DFT results

Cs5GdS4 in I222, No. 23; PBE; largest site-resolved magnetic moment 6.90 μB; saturation magnetization 0.18 T; energy by which FM order is favored over the best competing order 0.0 meV per magnetic atom
Li2MnOS in I4/mmm, No. 139; r2SCAN; max. AM spin splitting 0.64 eV; avg. altermagnetic splitting ΔE_avg 0.083 eV; energy gain of the most stable altermagnetic configuration over the lowest non-altermagnetic one 4.4 meV per magnetic atom
Mg5Co2O7 in C2/m, No. 12; r²SCAN+U; ρ 4.43 g/cm^3; decomposition energy (negative if stable) 2 meV atom⁻¹
Mg2CdBi2 in R3m, No. 160; r2SCAN; ρ 5.97 g/cm^3; atomization energy per atom 1.97 eV/atom; N(E_F) 0.087 per eV per atom
NbMnSi in P-62m, No. 189; PBE; net spin moment 0.1 μB/atom
Na2H(OH) in Pmn21, No. 31; PBE; net spin moment 0.0 μB/atom
La2BeP4 in I-42d, No. 122; DD-r²SCANH with spin-orbit coupling; theoretical VBM–CBM gap 0.7 eV
LaTm3S6 in P21/m, No. 11; r2SCAN; mean atomic volume 23 Å³/atom
Ni2MnGa in Fm-3m; PBE; net spin moment 1.0 μB/atom [experiment: saturation moment per atom = 1.04 μB]
NaLa(O2)2 in I-42d; HSE06; theoretical VBM–CBM gap 5.4 eV
Ba2SbBr in Fm-3m, No. 225; HSEsol; net spin moment 0.0 μB/atom
Pb3V2O8 in C2; PBE; theoretical VBM–CBM gap 2.9 eV